Sc2Y (#164), Zr on the Y site (ZrY), on 1 of 9 sublattice sites by HSE06 hybrid DFT (remark: doubtful: it includes the strain energy of another functional's geometry) -> substitutional energy 0.01 eV
In2NiRh4Zn (#123), Ag on the Zn site (AgZn), on 1 of 4 sublattice sites by DFT (PBEsol) -> substitutional energy 1.33 eV
GeMg2N4Sn (#31), In on the Sn site (InSn), on 1 of 4 sublattice sites by r2SCAN meta-GGA -> substitutional energy 1.68 eV
wurtzite-stannite Cu2HgS4Si, Cr on the Si site (CrSi), on 1 of 4 sublattice sites by MACE-MPA-0 (machine-learned potential) -> substitutional energy 0.71 eV
Cs5Hg19 (#87), Al on the Hg site (AlHg) (4-fold site), on 1 of 19 sublattice sites by r2SCAN+SOC (remark: doubtful: it includes the strain energy of another functional's geometry) -> substitutional energy 0.85 eV
β-BiKP2Se6, Sn on the Bi site (SnBi), on 1 of 4 sublattice sites by HSE06 hybrid DFT -> substitutional energy 0.78 eV
CoInMn2 (#216), Ni on the Co site (NiCo), on 1 of 8 sublattice sites by r2SCAN meta-GGA (remark: doubtful) -> substitutional energy -0.28 eV
Mo6Se8Sr (#148), W on the Mo site (WMo), on 1 of 12 sublattice sites by mBEEF (remark: doubtful: it includes the strain energy of another functional's geometry) -> substitutional energy 0.53 eV
2H-AgAlO2, Se on the O site (SeO), on 1 of 16 sublattice sites by SevenNet-0 (machine-learned potential) -> substitutional energy 4.15 eV
CaNbPd6 (#123), La on the Ca site (LaCa), on 1 of 4 sublattice sites by BEEF-vdW (remark: doubtful) -> substitutional energy -0.85 eV
NbSn4S6Se4 (P3m1), Te substituting for Se (site 3 of 4), 1 in 12 by HSE06+D3(BJ) (remark: doubtful: it includes the strain energy of another functional's geometry) -> substitutional energy 0.80 eV
Cd2S5SeZn4 (#6), Ga on the Cd site (GaCd) (next to 3 S and 1 Se), on 1 of 4 sublattice sites by HSE06 hybrid DFT (remark: doubtful: it includes the strain energy of another functional's geometry) -> substitutional energy 1.36 eV